First-principles data

r²SCAN run on Ag2AlGaTe4 (I-4) finished: unit-cell parameter a = 6.369 angstrom, lattice constant c = 12.10 angstrom
r²SCAN run on YCuSnS₃ (Ama2, No. 40) finished: volume = 22.0 Å^3/atom
PBEsol run on CaPtAs (Pmc2₁, No. 26), Ba_Ca defect (next to 4 As and 6 Pt), substitution level 1/8 finished: energy of substitution = 0.54 eV
HSE06 run on Y₄AsTe₃ (I4/mmm, No. 139), (100)-oriented surface, slab thickness = 9.0 Å (remark: doubtful: it includes the strain energy of another functional's geometry) finished: surface energy σ = 0.43 J/m2
optB88-vdW run on TiPtTe₄ (P-3m1, No. 164), V_Ti⁰ defect, 24-atom supercell finished: N(E) within ~0.4 eV of EF = 0.439 states/eV per atom
LDA run on K₄CdBr₆ (R-3c, No. 167), V_Br⁰ defect, 44-atom simulation cell, with respect to the elemental phases (remark: doubtful: it includes the strain energy of another functional's geometry) finished: formation enthalpy = 4.10 eV
rVV10 run on RuSeTe (P213), (001) surface, 12.3 Å film (remark: doubtful: it includes the strain energy of another functional's geometry) finished: surface energy σ = 1.11 J/m2
PBE0 run on Cu₂CdGeTe₄ (I-42m, No. 121), Au_Cu defect, substitution level 1/8 (remark: doubtful) finished: computed largest energy gap near the Fermi level = 1.099 eV
r²SCAN run on L12 TiAl3 (Pm-3m), Ru substituting for Ti, 25% Ru finished: doped-site bond distance d_avg, averaged over the 12 nearest neighbours = 2.856 angstrom, relative variation of the volume per atom = 0.444 %
MS1 run on Ni₂In₃ (P-3m1, No. 164), Re_Ni defect, substitution level 1/12 finished: N(E) within ~0.4 eV of EF = 0.417 states/eV per atom
rVV10 run on NaLiReI6 (P312) (remark: not the ground state) finished: bulk modulus B = 14 GPa
HSE12+SOC run on Rb₂MgClBr₃ (Immm, No. 71), (100)-oriented surface, slab thickness = 10.0 Å finished: electron affinity = 1.60 eV